C2H14F2Fe2N2O10S2 (P-1) by r2SCAN+U+rVV10 → 2p-projected electron count per F site in the occupied bands 5.7, VBM-referenced center of mass of the occupied F 2p partial DOS -5.13 eV
K3Ac2PuO6 (C2/m) by r2SCAN shifted to the HSE06 gap → refractive index n (λ → ∞) 1.87, high-frequency dielectric constant 3.51, n at 589 nm 1.93, static electronic birefringence 0.114, birefringence value (Δn) at λ = 589 nm 0.146, direct absorption onset at α = 1 μm⁻¹ 2.70 eV
KNb3O6(SeO3)2 (Pbcm) by r²SCAN → hole eff. mass (a direction) 2.1 m_e, hole effective mass along the b axis 17 m_e, c-axis hole effective mass 41 m_e
Y4GaSe2S (P2/m) by r²SCAN (remark: metallic, and in good metals electrons carry most of the heat) → Pugh's ratio B/G 1.65, longitudinal sound velocity 5.03 km/s, shear wave velocity 2.91 km/s, Debye-averaged speed of sound 3.23 km/s, characteristic Debye temperature Θ 334 K, minimum lattice thermal conductivity 0.73 W/mK
Hf2ZrNiPt2Al3 (Amm2) by r²SCAN → elastic constant C11 219 GPa, elastic constant C12 133 GPa, elastic constant C13 137 GPa, elastic constant C22 274 GPa, elastic constant C23 97.8 GPa, elastic constant C33 272 GPa
Na3ThF7 (Cm) by r²SCAN → conduction-band effective mass 0.77 m_e
CdRhF6 (R-3) by r²SCAN → Weiss constant θ -0.26 K
KAuNpS3 (Cmcm) by r2SCAN+rVV10 → net spin moment 0.00 μB/atom